DFT results

compound & space group & case & functional & remark & result \\
\hline
MoN & Pnma, No. 62 & diffusion of interstitial O, O kicks out a host N in its rest configuration, highest-energy saddle point for 3D diffusion, 1×N around O, displaced host N & r2SCAN meta-GGA & rough, from a coarse k-mesh & relaxation volume 11.6 Å³ \\
2H-WSe$_{2}$ & - & N incorporated on the Se sublattice complexed with Nb incorporated on the W sublattice, 2H polytype, at the measured lattice, charge -1, Cs symmetry, local vibrational mode: the 2nd highest of 3 & RPBE & - & harmonic wavenumber 551 cm-1 \\
reaction of H$_{3}$PO$_{4}$ with Hf(OH)$_{3}$–OHf(OH)$_{3}$ (model compound for HfO$_{2}$) that cleaves the Hf–O linkage in aqueous solution & - & microsolvated by 3 extra waters, 1 mol/L etchant, metal binds the entering ligand first & ωB97M-V/SMD//B3LYP-D4 & this method missed its lab check; includes the metal's uptake of water; the metal may hold too few waters; forms with a further bridge, which can be much lower, were left out & Gibbs energy of the reactant complex relative to the separated reactants (25 °C) -109.7 kJ/mol; Gibbs energy of the first transition state relative to the separated reactants (Hf-O forms, 25 °C) -94.5 kJ/mol; Gibbs energy of the intermediate relative to the separated reactants (with the bond whole and a new group other than water on the metal, 25 °C) -153.8 kJ/mol; Gibbs energy of the second transition state relative to the separated reactants (Hf-O breaks, 25 °C) -109.6 kJ/mol; Gibbs energy of the product complex relative to the separated reactants (25 °C) -111.9 kJ/mol \\
monoclinic HfO$_{2}$ & P2$_{1}$/c, No. 14 & Si incorporated on the Hf sublattice complexed with Zr incorporated on the Hf sublattice, charge +1, spin 1/2, about C1 symmetry, nucleus: O with 3 Hf at 2.04 to 2.14 Å, 2.7 Å from the atom with the most spin & r²SCAN on HSE06 geometries & in a test radical the isotropic part was over 25% off the all-electron value & isotropic ¹⁷O hyperfine coupling a -7.93 MHz; axial ¹⁷O hyperfine coupling b (A∥ = a + 2b) -6.73 MHz \\